DFT results

Task: estimate the DFT-HSE06 result for a nearest-neighbor C(Si)–B(Si) pair in beta-silicon nitride (space group P63/m, no. 176) (charge +1, spin 1, about Cs symmetry, nucleus: N with 1 B at 1.61 Å and 1 Si at 1.81 Å, with the most spin).
Answer: p-orbital spin population in the atom's PAW sphere 1.055 electrons

Q: What does DFT-HSE06 give for interstitial Ag in alpha-quartz SiO2 (space group P3221) (charge +2, spin 1/2, about C2 symmetry, nucleus: O with 2 Si at 1.64 to 1.66 Å and 1 Ag at 2.41 Å, 2.41 Å from the atom with the most spin, mean of 2 alike)?
A: The p-orbital spin population in the atom's PAW sphere is 0.048 electrons.

Q: What does DFT-HSE06 give for a nearest-neighbor F(O)–Al(Hf) pair in monoclinic hafnium oxide (space group P21/c, no. 14) (charge +1, spin 1/2, on the O site with 3 Hf at a mean 2.08 Å, about C1 symmetry, nucleus: O with 1 Al at 1.94 Å and 3 Hf at 2.23 to 2.67 Å, 2.4 Å from the atom with the most spin) (remark: a lower, rearranged state exists)?
A: The p-orbital spin population in the atom's PAW sphere is 0.152 electrons.

Q: What does DFT-HSE06 give for C on Al's site next to interstitial H in alpha-Al2O3 (space group R-3c) (charge +1, spin 1/2, about C1 symmetry, nucleus: O with 4 Al at 1.84 to 1.97 Å, 2.55 Å from the atom with the most spin) (remark: this charge is never the stable one)?
A: The p-orbital spin population in the atom's PAW sphere is 0.012 electrons.

Task: estimate the DFT-HSE06 result for a vacancy of In in InGaZnO4 (space group P2/m) (Ga and Zn ordered in rows, charge -1, spin 1, on the In site with 6 O at a mean 2.19 Å, about C2h symmetry, nucleus: O with 1 Zn at 2.02 Å and 2 In at 2.23 Å, with the most spin, mean of 2 alike) (remark: this charge is never the stable one).
Answer: p-orbital spin population in the atom's PAW sphere 0.724 electrons